First-principles data

Q: What does r2SCAN+rVV10 give for triclinic InSe3 in P1, triclinic (at 600 K)?
A: The cubic anharmonicity of the forces at classical thermal amplitudes as a percentage of the harmonic term is 29, the percentage contribution of four-phonon processes to the scattering of heat-carrying phonons is 20 and the percentage contribution of tunneling to thermal conductivity is 18.

Task: estimate the r2SCAN meta-GGA result for rhombohedral silver tantalate in R3c, rhombohedral.
Answer: r.m.s. amplitude of thermal vibration of Ag along the c-axis at T = 298 K 0.125 angstrom, √⟨u_⊥c²⟩ of Ag at 298 K 0.099 angstrom, r.m.s. amplitude of thermal vibration of Ta along the c-axis at T = 298 K 0.068 angstrom, √⟨u_⊥c²⟩ of Ta at 298 K 0.069 angstrom, r.m.s. amplitude of thermal vibration of O along the c-axis at T = 298 K 0.095 angstrom and √⟨u_⊥c²⟩ of O at 298 K 0.088 angstrom

Task: estimate the r2SCAN+rVV10 result for orthorhombic Cu2CdGeTe2Se2 in Fmm2, orthorhombic (at 300 K).
Answer: lattice component of thermal conductivity (κ_l) 3.7 W m-1 K-1, monoisotopic lattice thermal conductivity 3.7 W m-1 K-1, κ_lat (grain size 100 nm) 1.9 W m-1 K-1, thermal diffusivity of the lattice 2.4 mm²/s, constant-volume heat capacity 1.57 MJ/(m³ K) and heat-capacity-weighted anharmonic linewidth-to-frequency ratio in percent 2.7

Task: estimate the r2SCAN meta-GGA result for monoclinic Tl2Ag2US4 in C2/m, monoclinic (at 300 K).
Answer: lattice thermal conductivity along the a axis 0.34 W m-1 K-1, phonon thermal conductivity along b 0.58 W m-1 K-1 and lattice thermal conductivity along [001] 0.41 W m-1 K-1

Q: What does r2SCAN+U give for tetragonal CuNiRhF6 in P42nm, tetragonal?
A: The net spin moment is 0.22 Bohr magnetons per atom.

Q: What does r2SCAN meta-GGA give for monoclinic InIrO4 in P2/c, monoclinic (at 300 K)?
A: The lattice thermal conductivity along the a axis is 11 W m-1 K-1, the phonon thermal conductivity along b is 11 W m-1 K-1 and the lattice thermal conductivity along [001] is 18 W m-1 K-1.

Task: estimate the r2SCAN+rVV10 result for triclinic C8H16Ba2O14 in P-1, triclinic.
Answer: Ba-projected mean phonon frequency 98 cm^-1, H-projected mean phonon frequency 1693 cm^-1, C-projected mean phonon frequency 924 cm^-1 and O-projected mean phonon frequency 429 cm^-1

Q: What does HSE06 hybrid DFT give for orthorhombic Mg2ScPN4 in Pmn21, orthorhombic?
A: The electronic dielectric constant is 4.45, the optical refractive index is 2.11, the birefringence is 0.082, the optical reflectivity at photon energies below E_g is 0.127 and the electronic polarizability α_e is 12.0 Å³ per formula unit.

Q: What does r2SCAN+U give for monoclinic FeNbO4 (iron(III) niobate) in C2/m, monoclinic (at 600 K)?
A: The cubic anharmonicity of the forces at classical thermal amplitudes as a percentage of the harmonic term is 20, the percentage contribution of four-phonon processes to the scattering of heat-carrying phonons is 12 and the percentage contribution of tunneling to thermal conductivity is 17.

Task: estimate the r2SCAN with spin–orbit coupling result for holes in CaAl2Si2O8 in P21 (remark: The holes are so heavy that they may hop rather than move in bands, which the calculation assumes).
Answer: max. power factor/τ (T = 300 K) 6.3 ×10¹⁰ W/(m K² s), max. power factor/τ (T = 600 K) 8.3 ×10¹⁰ W/(m K² s) and max. power factor/τ (T = 900 K) 9.3 ×10¹⁰ W/(m K² s)

Task: estimate the HSE06 with spin–orbit coupling result for free carriers (electrons) in hexagonal BaGeTeO6 in P-6c2, hexagonal.
Answer: Seebeck coefficient α for a doping density of 1e+18/cm³ at 600 K -494 μV K⁻¹, Seebeck coefficient α for a doping density of 1e+19/cm³ at 600 K -299 μV K⁻¹ and Seebeck coefficient α for a doping density of 1e+20/cm³ at 600 K -128 μV K⁻¹

Task: estimate the r2SCAN+rVV10 and r2SCAN result for monoclinic Ba2GeS5 in Cm, monoclinic.
Answer: elastic stiffness constant C46 2.3 GPa

Q: What does r2SCAN and r2SCAN+rVV10 give for hexagonal WMo3Se2S6 in P-6m2, hexagonal?
A: The largest linear electro-optic coefficient is 0.02 pm/V, the maximum n³r is 1.06 pm/V and the maximum electro-optic figure of merit n³r/ε (ε along the field) is 0.07 pm/V.

Task: estimate the r2SCAN meta-GGA result for tetragonal Tb2Pd2In in P4/mbm, tetragonal.
Answer: Fermi-surface rms of the electron group velocity 0.49 ×10⁶ m/s, electron–phonon coupling-weighted log-average phonon energy ħω_log 9.4 meV, α²F(ω)/ω-weighted RMS phonon energy 11 meV, λ⟨ω²⟩ 47 meV², energy below which phonons contribute 50% of the EPC constant λ 9.8 meV and ħω_max 20 meV

Q: What does r2SCAN meta-GGA give for Sr2Pt2Cu in Immm?
A: The plasma energy ħω_p is 4.2 eV, the Fermi-surface rms of the electron group velocity is 0.70 ×10⁶ m/s, the total density of states at E_F (spin up + spin down) is 0.31 per eV per atom, the EPC constant λ is 0.20, the electron-phonon coupling parameter for transport is 0.19 and the λ_tr-weighted median phonon energy is 9.8 meV.

Q: What does r2SCAN meta-GGA give for orthorhombic Ba2SnS3F2 in Pnma, orthorhombic?
A: The formation energy is -2.46 eV per atom.